* hexagonal AlPtTh (P-62m, hexagonal): r²SCAN degree of current spin polarization (negative when minority-spin dominated) 0.0 %, minimum plasma frequency over all directions 2.32 eV, largest principal plasma frequency 3.39 eV, resistivity–mean free path product 34.5 10⁻¹⁶ Ω m², ρλ along the best axis 23.7 10⁻¹⁶ Ω m², ρλ along the worst axis 44.8 10⁻¹⁶ Ω m²
* rhombohedral H3Li2Pd (R-3m, rhombohedral): r²SCAN mean atomic volume 8.6 Å³/atom
* Ru2TiSi (Fm-3m): r2SCAN, at 300 K with vibrations V(300 K) from r2SCAN with phonon contributions 13.33 Å³/atom
* GeSi (P-6m2), temperature: 300: Boltzmann equation in PET-MAD, on a structure that the potential relaxed and DFT didn't ratio of coherences' conductivity κC to total lattice thermal conductivity at 300 K (Boltzmann equation, machine-learned force field) 0.0 %, Γ_4ph/Γ_total of heat-carrying modes (300 K, BTE, ML potential) 6 %, κ-weighted median phonon MFP (MLIP, BTE, 300 K) 119.7 nm
* orthorhombic AlAs2Li3 (Ibam, orthorhombic): HSE06 with spin-orbit coupling calculated Eg 1.65 eV
* rhombohedral Ba3Pb2Se2 (R-3m, rhombohedral): r2SCAN+rVV10 density ρ 6.39 g/cm^3, energy above the convex hull of competing phases 16 meV atom⁻¹, E_coh per atom 4.24 eV per atom, electronic density of states at the Fermi level N(EF) 0.01 per eV per atom
* orthorhombic CsKSe3 (Cmc2_1, orthorhombic): r2SCAN+rVV10 mean atomic volume 33.4 Å³/atom
* trigonal PdSeTe (P3m1, trigonal): r2SCAN+rVV10, for the best-conducting or the mean polarisation lowest plasmon energy for the electric field along the most conductive direction or averaged over directions 19.76 eV
* monoclinic ditantalum hydride (Cm, monoclinic): rev-vdW-DF2 enthalpy of formation -0.12 eV per atom [observed: Ta2H (phase not stated): formation enthalpy -32.6 kJ/mol (single crystal, 298 K)]
* MoPt (Pmma): PBEsol direction-averaged CLTE (PBEsol, full QHA, T = 300 K) 6.9 ×10⁻⁶ K⁻¹, PBEsol thermal expansion mode cancellation ratio −α_neg/α_pos at 300 K 0.0 %
* half-Heusler LiMgSb: r²SCAN density ρ 3.52 g/cm^3, energy above the convex hull of competing phases 213 meV atom⁻¹, E_coh per atom 2.43 eV per atom
* tetragonal LaRuSi2Tc (I-4m2, tetragonal): r²SCAN enthalpy of formation -0.78 eV per atom